Compound	Symmetry	System	Functional	Result
CuGe$_{2}$P$_{3}$	Cc, No. 9	-	DFT-r2SCAN	length of lattice vector a 6.534 Å; cell length b 11.35 Å; length of lattice vector c 6.551 Å
orthorhombic SrSnO3	Pnma	Ca substituting for Sr, 1 in 8	DFT-r2SCAN	length of lattice vector a 5.726 Å; cell length b 8.066 Å; length of lattice vector c 5.699 Å; average distance from the dopant site to its 8 nearest neighbors 2.609 Å; per-atom volume change ΔV/V$_{0}$ -0.720 %
In$_{6}$P$_{2}$As$_{3}$Sb	P1, No. 1	-	DFT-r2SCAN	length of lattice vector a 4.322 Å; cell length b 7.499 Å; length of lattice vector c 11.45 Å
AgPt$_{2}$Mg$_{6}$	P$\bar{3}$m1, No. 164	-	DFT-r2SCAN	length of lattice vector a 4.607 Å; length of lattice vector c 8.618 Å; mass per unit volume 6.751 g/cc; mean distance to the closest neighbouring atom 2.702 Å; shortest nearest-neighbor distance 2.630 Å